Computed values

crystal & space group & method & result \\
\hline
TiNi$_2$Si & P6$_3$/mmc & r2SCAN, intrinsic part, bands filled at 300 K & SHC for spin along the spin-current direction (r2SCAN) 44 ħ/e S/cm; spin Hall conductivity (r2SCAN) 20 ħ/e S/cm \\
SnHgRb$_2$Se$_4$ & I$\bar{4}$2m & derived from AMSET without the carriers' screening of phonons (r2SCAN's bands fitted to HSE06's, with spin-orbit coupling), and from the phonons' Boltzmann equation (r2SCAN+rVV10) & peak n-type ZT at 900 K with the lattice thermal conductivity scaled from 300 K 1.43 \\
SnO & Cmcm & HSE06 with spin-orbit coupling & difference between the direct and fundamental band gaps (HSE06+SOC) 0.24 eV; spin–orbit lowering of the HSE06 gap E$_g$ 0.01 eV \\
ordered Hf$_{0.5}$Zr$_{0.5}$O$_2$ & P$\bar{4}$m2 & Boltzmann equation in r2SCAN & coherence fraction κ$_C$/(κ$_P$ + κ$_C$) at 300 K from r2SCAN BTE calculations 16.00 %; max-to-min anisotropy ratio of the phonon thermal conductivity at 300 K from r²SCAN BTE calculations 1.31; minimum over directions of the r2SCAN lattice thermal conductivity (LTC) at 300 K 2.99 W/m-K; mean relative spectral width of the phonon modes at 300 K from Boltzmann transport theory at the r²SCAN level 7.00 %; isotropic average of the lattice thermal conductivity tensor at 300 K (Boltzmann transport, r2SCAN meta-GGA) 3.61 W/m-K \\